Computed values

Crystal	Symmetry	System	Method	Remark	Result
Ca2Pt3NiGe4	P-4m2, no. 115	neutral Pt vacancy (4-fold site), 30-atom supercell, referenced to the pure elements	HSE	doubtful: it includes the strain energy of another functional's geometry	formation energy 1.75 eV
MgScAu2Si2	P-6m2	neutral Au-on-Sc antisite, 24-atom cell, from the pure elements	GGA-PBEsol	-	formation energy 3.27 eV
Co2N (dicobalt nitride)	Pnnm, no. 58	-	DFT-LDA	doubtful: the average over energy may be far from the value at the Fermi level itself, and can even change the other way	average DOS within approximately ±0.2 eV of the Fermi level 0.852 states/eV per atom
VSe2	-	I substituting for Se in a sheet, 1 in 24	HSE	-	calculated largest gap near E_F 0.582 eV; calculated highest occupied to lowest unoccupied eigenvalue gap 0.582 eV; M_tot per cell 13 Bohr magnetons; largest local spin magnetic moment μ_spin 1.491 Bohr magnetons
Cu2PdSiTe4	I-42m, no. 121	neutral antisite Cu on the Si sublattice, 32-atom supercell	TM	-	average DOS within approximately ±0.4 eV of the Fermi level 0.591 states/eV per atom
ordered W0.5Mo0.5S0.5Te1.5	P21/m, no. 11	free-standing 2D crystal, 1-layer slab	r²SCAN+rVV10	-	mean NN distance 2.562 Å; geometric thickness (center to center of the outermost atoms) 3.742 Å; a 3.450 Å; b-axis lattice constant 5.954 Å
Ca2Au3InAl4	P-4m2, no. 115	-	GGA-PBEsol	-	average DOS within approximately ±0.4 eV of the Fermi level 0.411 states/eV per atom
ordered Rb0.5Li0.5Br(001) surface	P4/nmm, no. 129	d_slab = 9.6 Å	r²SCAN	-	valence band maximum below the vacuum level 6.12 eV
Ta2VC2	-	(11-20)-oriented film, ≈9-Å-thick layer with the outermost Ta substituted by Ti, indices in the ordered crystal's lattice basis	GGA-PBEsol	-	average DOS within approximately ±0.2 eV of the Fermi level 0.478 states/eV per atom
CuB2SnO6	P-1, no. 2	-	HSE	doubtful	calculated largest gap near E_F 3.891 eV
ordered Mg0.5Cd0.25Hg0.25Se(11-20) surface	P3m1, no. 156	d_slab = 10.7 Å	HSE	-	calculated energy band gap 2.19 eV
YNi6Ge6	P6/mmm, no. 191	-	r²SCAN	-	cell volume per atom 13.7 Å3/atom
Al6P2As3Sb	Pm	-	r²SCAN	-	calculated largest gap near E_F 1.017 eV; calculated highest occupied to lowest unoccupied eigenvalue gap 1.017 eV
BaCu2Al3	P6/mmm	Pd substituting for Cu, 1 in 12	r²SCAN	-	average DOS within approximately ±0.4 eV of the Fermi level 0.358 states/eV per atom
Ru6IrAg	P4/mmm	neutral Ru-on-Ag antisite, 32-atom cell	r²SCAN+SOC	-	average DOS within approximately ±0.4 eV of the Fermi level 1.088 states/eV per atom
Cs2TlVSe4(100) surface	I-42m, no. 121	d_slab = 4.2 Å	GGA-PBEsol	-	CBM depth below vacuum 3.47 eV